DFT results

compound & system & functional & remark & result \\
\hline
adsorbate-free monoclinic ZrO$_2$(001) surface & ordered monolayer of the amine C4H11N (R-NH2 → RNH2*, R = butyl), Γ = 3.73 molecules nm⁻², 1/cell & optB88-vdW on rev-vdW-DF2 geometries & this kind of calculation missed its lab check; such changes were mostly too negative; the surface may rebuild to a lower form & coating-induced work function change Δφ from the vacuum level shift under flat-band conditions -2.35 eV \\
bare (1$\bar{1}$02)-oriented α-Al$_2$O$_3$ substrate & ordered monolayer of the sulfonic acid C4H10O3S (R-SO3H → RSO3* + H*, R = butyl, H* on a surface anion), Γ = 4.11 molecules nm⁻², 1/cell & rev-vdW-DF2 & this kind of calculation missed its lab check; such changes were mostly too negative & coating-induced work function change Δφ from the vacuum level shift under flat-band conditions -1.16 eV \\
bare Ag(111) substrate & ordered monolayer of the carboxylic acid C11H5F17O2 (R-COOH → RCOO* + ½ H2, R = 1H,1H,2H,2H-perfluorodecyl), Γ = 3.47 molecules nm⁻², 1/cell & rev-vdW-DF2 & this kind of calculation missed its lab check; such changes were mostly too negative & change in work function after coating (Δφ) 1.50 eV \\
clean (10$\bar{1}$0) facet of GaN & ordered monolayer of the phosphonic acid C6H2F5O3P (R-PO(OH)2 → RPO3H* + H*, R = pentafluorophenyl, H* on a surface anion), Γ = 2.43 molecules nm⁻², 2/cell & BEEF-vdW on rev-vdW-DF2 geometries & this kind of calculation missed its lab check; such changes were mostly too negative; protons moved, so the layer isn't quite the equation's product & coating-induced work function change Δφ from the vacuum level shift under flat-band conditions 1.94 eV \\
bare Rh(111) substrate & ordered monolayer of the sulfonic acid C18H38O3S (R-SO3H → RSO3* + ½ H2, R = octadecyl), Γ = 3.22 molecules nm⁻², 1/cell & rev-vdW-DF2 & this kind of calculation missed its lab check; such changes were mostly too negative & change in work function after coating (Δφ) -0.25 eV \\
bare Ni(111) substrate & ordered monolayer of the sulfonic acid C12H26O3S (R-SO3H → RSO3* + ½ H2, R = dodecyl), Γ = 3.85 molecules nm⁻², 1/cell & optB88-vdW on rev-vdW-DF2 geometries & this kind of calculation missed its lab check; such changes were mostly too negative; noisy by about 0.05 eV & change in work function after coating (Δφ) -0.35 eV \\
bare Co(0001) & ordered monolayer of the alcohol C10H5F17O (R-OH → RO* + ½ H2, R = 1H,1H,2H,2H-perfluorodecyl), 2.72 molecules per nm², 1 per cell & optB88-vdW on rev-vdW-DF2 geometries & this kind of calculation missed its lab check; such changes were mostly too negative; noisy by about 0.05 eV & change in work function after coating (Δφ) -0.73 eV \\
bare Ta(110) & ordered monolayer of the carboxylic acid C5H10O2 (R-COOH → RCOO* + ½ H2, R = butyl), 3.72 molecules per nm², 2 per cell & r2SCAN+rVV10 on rev-vdW-DF2 geometries & this kind of calculation missed its lab check; such changes were mostly too negative; a carboxylate has bent over, and binds through its carbon too & change in work function after coating (Δφ) -1.52 eV \\
bare AlN(10-10) & ordered monolayer of the amine C6H7N (R-NH2 → RNH2*, R = phenyl), 4.32 molecules per nm², 2 per cell & BEEF-vdW on rev-vdW-DF2 geometries & this kind of calculation missed its lab check; such changes were mostly too negative; protons moved, so the layer isn't quite the equation's product & coating-induced work function change Δφ from the vacuum level shift under flat-band conditions -0.32 eV \\
clean (110) facet of NiAl & ordered monolayer of the thiol C11H22S (R-SH → RS* + ½ H2, R = undec-10-enyl), Γ = 4.33 molecules nm⁻², 1/cell & BEEF-vdW on rev-vdW-DF2 geometries & this kind of calculation missed its lab check; such changes were mostly too negative & change in work function after coating (Δφ) -0.88 eV \\
clean h-La$_2$O$_3$(0001) surface & ordered monolayer of the phosphonic acid C10H6F17O3P (R-PO(OH)2 → RPO3H* + H*, R = 1H,1H,2H,2H-perfluorodecyl, H* on a surface anion), Γ = 3.74 molecules nm⁻², 2/cell & r2SCAN+rVV10 on rev-vdW-DF2 geometries & this kind of calculation missed its lab check; such changes were mostly too negative; protons moved, so the layer isn't quite the equation's product; includes a rearrangement of the surface & coating-induced work function change Δφ from the vacuum level shift under flat-band conditions 1.96 eV \\
bare tetragonal SrTiO3(001), TiO2-ended & ordered monolayer of the phosphonic acid C8H19O3P (R-PO(OH)2 → RPO3H* + H*, R = octyl, H* on a surface anion), Γ = 3.3 molecules nm⁻², 1/cell & optB88-vdW on rev-vdW-DF2 geometries & this kind of calculation missed its lab check; such changes were mostly too negative & coating-induced work function change Δφ from the vacuum level shift under flat-band conditions -0.91 eV \\
H/Si(110) (1 ML, on-top sites) & ordered monolayer of the alkyne C12H5F17 (Si-H* + R-C≡CH → Si-CH=CHR*, R = 1H,1H,2H,2H-perfluorodecyl), Γ = 3.19 molecules nm⁻², 2/cell & r2SCAN+rVV10 on rev-vdW-DF2 geometries & this kind of calculation missed its lab check; such changes were mostly too negative & coating-induced work function change Δφ from the vacuum level shift under flat-band conditions 0.26 eV \\
bare Au(111) & ordered monolayer of the phosphonic acid C18H39O3P (R-PO(OH)2 → RPO3* + H2, R = octadecyl), 3.43 molecules per nm², 1 per cell & BEEF-vdW on rev-vdW-DF2 geometries & this kind of calculation missed its lab check; such changes were mostly too negative; without the herringbone reconstruction & change in work function after coating (Δφ) 0.23 eV \\
clean (110) facet of RuAl & ordered monolayer of the carboxylic acid C8H8O2 (R-COOH → RCOO* + ½ H2, R = benzyl), Γ = 3.99 molecules nm⁻², 2/cell & r2SCAN+rVV10 on rev-vdW-DF2 geometries & this kind of calculation missed its lab check; r2SCAN+rVV10's magnetism here may be an artefact; such changes were mostly too negative & change in work function after coating (Δφ) -1.21 eV \\
pristine (110) surface of rutile GeO$_2$ & ordered monolayer of the carboxylic acid C5H10O2 (R-COOH → RCOO* + H*, R = butyl, H* on a surface anion), Γ = 2.8 molecules nm⁻², 1/cell & rev-vdW-DF2 & this kind of calculation missed its lab check; sensitive to the slab's thickness; such changes were mostly too negative & coating-induced work function change Δφ from the vacuum level shift under flat-band conditions -2.46 eV \\